Simulation summary

- SrGa2B2O7 in R32, Ge substituting for Ga, 25% Ge: r²SCAN+rVV10 (remark: doubtful) net spin moment of the cell 0.440 μB, largest spin moment on one atom 0.077 μB
- K₃PdH₅ in P4/mbm, neutral missing hydrogen atom (1-fold site), cell size N_atoms = 36: PBEsol net spin moment of the cell 1 μB, largest spin moment on one atom 0.150 μB
- Cs₂V₅O₁₃ in I4mm, neutral missing oxygen atom (site 4 of 4), cell size N_atoms = 40: r2SCAN net spin moment of the cell 2 μB, largest spin moment on one atom 0.634 μB
- Li2MnF5 in C2/c, neutral Li vacancy, 32-atom cell: r²SCAN+rVV10 net spin moment of the cell 1 μB, largest spin moment on one atom 3.391 μB
- In₂Al₃N₅ in R3m, neutral missing aluminum atom (site 2 of 3), cell size N_atoms = 40: HLE16 net spin moment of the cell 2.975 μB, largest spin moment on one atom 0.609 μB
- C₃Se₂Cl₄ in P2₁/m, neutral antisite chlorine on the selenium sublattice, cell size N_atoms = 36: r²SCAN+D3(BJ) net spin moment of the cell 1 μB, largest spin moment on one atom 0.208 μB
- VFeF₆ in R3̄, manganese dopant on an iron site, 1 of 4 replaced: r²SCAN+rVV10 net spin moment of the cell 12.98 μB, largest spin moment on one atom 4.343 μB
- ε-FeSi in P213, Ir substituting for Si, 25% Ir: BLYP (remark: doubtful: the moment doesn't fit the electron count, so bands are partly filled on this k-mesh) net spin moment of the cell 6.665 μB, largest spin moment on one atom 1.727 μB
- LiC₂H₃O₅ in P1, nitrogen dopant on an oxygen site (site 4 of 5), 1 of 20 replaced: PBEsol net spin moment of the cell 1 μB, largest spin moment on one atom 0.152 μB
- YInO3 in P63cm, W substituting for Y (site 2 of 2), 1 in 6: r²SCAN+SOC (remark: doubtful) net spin moment of the cell 1.892 μB, largest spin moment on one atom 1.507 μB, largest orbital moment on one atom, in size 0.388 μB
- K₂AuCoO₄ in Pm, nickel dopant on a cobalt site, 1 of 4 replaced: r²SCAN+rVV10 net spin moment of the cell 7 μB, largest spin moment on one atom 1.621 μB
- triclinic BiTaO₄, zinc dopant on a bismuth site (site 2 of 2), 1 of 4 replaced: PBEsol (remark: doubtful: the moment doesn't fit the electron count, so bands are partly filled on this k-mesh) net spin moment of the cell 0.819 μB, largest spin moment on one atom 0.134 μB
- cubic BaZrO₃, chromium dopant on a zirconium site, with 12.5% chromium: mTASK net spin moment of the cell 2.012 μB, largest spin moment on one atom 2.504 μB
- Cs₄Cu₂SbBi in Amm2, zinc dopant on a copper site, 1 of 8 replaced: r²SCAN+rVV10 net spin moment of the cell 0.995 μB, largest spin moment on one atom 0.089 μB
- BaSrBiSbO₆ in R3, lead dopant on a bismuth site, 1 of 4 replaced: r²SCAN+rVV10 (remark: doubtful) net spin moment of the cell 0.926 μB
- Mg₂Cd₃S₅ in Imm2, neutral missing cadmium atom (site 1 of 2), cell size N_atoms = 30: r2SCAN net spin moment of the cell 2 μB, largest spin moment on one atom 0.389 μB